According to HSE06 hybrid DFT, Al on Si's site next to Pt on Si's site in diamond cubic Si (space group Fd-3m) (charge 0, spin 1/2, about C1 symmetry, nucleus: Si with 4 Si at 2.35 to 2.36 Å, 3.78 Å from the atom with the most spin) (remark: the isotropic part lacks core polarization) has a ²⁹Si Fermi contact term of -16.1 MHz and an anisotropic ²⁹Si hyperfine constant b (A∥ = a + 2b) of -3.55 MHz.